DFT results

Q: What does r2SCAN meta-GGA give for NaBH4 (Cmcm)?
A: The density ρ is 1.093 g cm⁻³, the average nearest-neighbor distance is 1.390 Å, the unit cell dimension a is 6.196 Å, the b-axis length is 5.758 Å, the lattice constant c is 6.442 Å and the mean first-shell distance ⟨R⟩ for the H site is 1.219 Å.
As measured, NaBH4 (phase not stated) has a density of 1.07 g/cm³ (298 K, cubic crystals).